First-principles data

1. Al₅Fe₆Mn [Cmmm, #65]: r2SCAN meta-GGA field gradient Vzz (Mn) -2.81 ×10²¹ V/m², field gradient's asymmetry (Mn) 0.90, quadrupole coupling size (Mn) 22.4 MHz, highest NQR line (Mn) 6.04 MHz
2. PtRhLa₄ [P2₁/m, #11]: r2SCAN meta-GGA field gradient Vzz (Rh) -13.5 ×10²¹ V/m², field gradient's asymmetry (Rh) 0.48
3. Na₂Cu₂Si₄O₁₁·2H₂O [P1̄, #2]: r²SCAN+U field gradient Vzz (Na) 0.86 ×10²¹ V/m², field gradient's asymmetry (Na) 0.97, quadrupole coupling size (Na) 2.16 MHz, highest NQR line (Na) 1.24 MHz, field gradient Vzz (Cu) -14.6 ×10²¹ V/m², field gradient's asymmetry (Cu) 0.07
4. ScYLaTe₃ [P2₁/m, #11]: r²SCAN+rVV10 field gradient Vzz (Sc) 1.58 ×10²¹ V/m², field gradient's asymmetry (Sc) 0.21, quadrupole coupling size (Sc) 8.40 MHz, highest NQR line (Sc) 1.79 MHz
5. Ga₄Ir₂RuSr [R3̄m, #166]: r2SCAN meta-GGA field gradient Vzz (Sr) -2.08 ×10²¹ V/m², field gradient's asymmetry (Sr) 0.00, quadrupole coupling size (Sr) 15.4 MHz, highest NQR line (Sr) 2.56 MHz, field gradient Vzz (Ru) -3.00 ×10²¹ V/m², field gradient's asymmetry (Ru) 0.00
6. CmHBr₂ [P6₃/mmc, #194]: r²SCAN+rVV10 field gradient Vzz (H) -0.47 ×10²¹ V/m², field gradient's asymmetry (H) 0.02, quadrupole coupling size (H) 0.033 MHz, highest NQR line (H) 0.025 MHz, field gradient Vzz (Br) 3.44 ×10²¹ V/m², field gradient's asymmetry (Br) 0.02
7. Sn₃Cu₂Cl₈ [C2/m, #12]: r²SCAN+rVV10 field gradient Vzz (Cu) 7.67 ×10²¹ V/m², field gradient's asymmetry (Cu) 0.09, quadrupole coupling size (Cu) 40.8 MHz, highest NQR line (Cu) 20.4 MHz
8. SnNp₂F₁₁ [Ibam, #72]: r²SCAN+U field gradient Vzz (Sn) 5.65 ×10²¹ V/m², field gradient's asymmetry (Sn) 0.02
9. Pd3Zn [Pm-3m]: r2SCAN meta-GGA field gradient Vzz (Pd) -1.04 ×10²¹ V/m², field gradient's asymmetry (Pd) 0.00, quadrupole coupling size (Pd) 16.6 MHz, highest NQR line (Pd) 4.97 MHz, field gradient Vzz (Zn) 0.00 ×10²¹ V/m²
10. InPd₆Ba₂Sb [R3̄m, #166]: r2SCAN meta-GGA field gradient Vzz (Sb) 9.02 ×10²¹ V/m², field gradient's asymmetry (Sb) 0.00, quadrupole coupling size (Sb) 118 MHz, highest NQR line (Sb) 35.5 MHz
11. N2TeSe2 [C2/m]: r²SCAN+rVV10 field gradient Vzz (N) -11.5 ×10²¹ V/m², field gradient's asymmetry (N) 0.00, quadrupole coupling size (N) 5.67 MHz, highest NQR line (N) 4.25 MHz, field gradient Vzz (Te) 2.22 ×10²¹ V/m², field gradient's asymmetry (Te) 0.02
12. Hf2ZrNi [P4/mmm]: r2SCAN meta-GGA field gradient Vzz (Hf) 6.39 ×10²¹ V/m², field gradient's asymmetry (Hf) 0.00, quadrupole coupling size (Hf) 521 MHz, highest NQR line (Hf) 112 MHz, field gradient Vzz (Zr) 1.56 ×10²¹ V/m², field gradient's asymmetry (Zr) 0.00
13. CH₂ClF [P2₁, #4]: r²SCAN+rVV10 field gradient Vzz (C) -5.57 ×10²¹ V/m², field gradient's asymmetry (C) 0.74, field gradient Vzz (Cl) 33.9 ×10²¹ V/m², field gradient's asymmetry (Cl) 0.09, quadrupole coupling size (Cl) 67.0 MHz, highest NQR line (Cl) 33.6 MHz
14. GaAu₈Sc₂ [Immm, #71]: r2SCAN meta-GGA field gradient Vzz (Sc) -1.73 ×10²¹ V/m², field gradient's asymmetry (Sc) 0.57, quadrupole coupling size (Sc) 9.21 MHz, highest NQR line (Sc) 1.91 MHz, field gradient Vzz (Ga) 11.3 ×10²¹ V/m², field gradient's asymmetry (Ga) 0.25
15. Li7CuSi2 [Pnma]: r2SCAN meta-GGA field gradient Vzz (Cu) -7.40 ×10²¹ V/m², field gradient's asymmetry (Cu) 0.10, quadrupole coupling size (Cu) 39.4 MHz, highest NQR line (Cu) 19.7 MHz
16. PdYbH₃ [Pm3̄m, #221]: r2SCAN meta-GGA field gradient Vzz (Yb) 0.00 ×10²¹ V/m², field gradient Vzz (Pd) 0.00 ×10²¹ V/m², field gradient Vzz (H) 0.47 ×10²¹ V/m², field gradient's asymmetry (H) 0.00, quadrupole coupling size (H) 0.032 MHz, highest NQR line (H) 0.024 MHz
17. HgH₂F₁₄As₂ [P1̄, #2]: r²SCAN+rVV10 field gradient Vzz (As) 2.79 ×10²¹ V/m², field gradient's asymmetry (As) 0.73, quadrupole coupling size (As) 21.0 MHz, highest NQR line (As) 11.4 MHz, field gradient Vzz (H) 3.26 ×10²¹ V/m², field gradient's asymmetry (H) 0.02
18. WO₃ [P2₁/c, #14]: r2SCAN meta-GGA field gradient Vzz (W) 17.6 ×10²¹ V/m², field gradient's asymmetry (W) 0.34
19. Cu₃Gd₂CsS₅ [Cmcm, #63]: r2SCAN meta-GGA field gradient Vzz (Cs) 10.0 ×10²¹ V/m², field gradient's asymmetry (Cs) 0.66, quadrupole coupling size (Cs) 0.832 MHz, highest NQR line (Cs) 0.170 MHz, field gradient Vzz (Gd) -3.35 ×10²¹ V/m², field gradient's asymmetry (Gd) 0.95
20. Al₉Ni₃Er [R32, #155]: r2SCAN meta-GGA field gradient Vzz (Ni) 0.80 ×10²¹ V/m², field gradient's asymmetry (Ni) 0.38, quadrupole coupling size (Ni) 3.12 MHz, highest NQR line (Ni) 1.60 MHz
21. NiGdRbO₃ [Cmcm, #63]: r²SCAN+U field gradient Vzz (Rb) 5.52 ×10²¹ V/m², field gradient's asymmetry (Rb) 0.19, quadrupole coupling size (Rb) 17.8 MHz, highest NQR line (Rb) 8.96 MHz, field gradient Vzz (Gd) 20.9 ×10²¹ V/m², field gradient's asymmetry (Gd) 0.53
22. CsScP2Se7 [C2]: r²SCAN+rVV10 field gradient Vzz (Cs) 5.64 ×10²¹ V/m², field gradient's asymmetry (Cs) 0.67, quadrupole coupling size (Cs) 0.468 MHz, highest NQR line (Cs) 0.095 MHz, field gradient Vzz (Sc) -1.16 ×10²¹ V/m², field gradient's asymmetry (Sc) 0.65
23. BiTiAsO5 [P-1]: r²SCAN+rVV10 field gradient Vzz (Bi) -49.3 ×10²¹ V/m², field gradient's asymmetry (Bi) 0.54, quadrupole coupling size (Bi) 503 MHz, highest NQR line (Bi) 81.9 MHz, field gradient Vzz (Ti) -5.38 ×10²¹ V/m², field gradient's asymmetry (Ti) 0.24
24. TaHfC₂ [P4/mmm, #123]: r2SCAN meta-GGA field gradient Vzz (Hf) 1.90 ×10²¹ V/m², field gradient's asymmetry (Hf) 0.00, quadrupole coupling size (Hf) 155 MHz, highest NQR line (Hf) 33.1 MHz, field gradient Vzz (Ta) -7.52 ×10²¹ V/m², field gradient's asymmetry (Ta) 0.00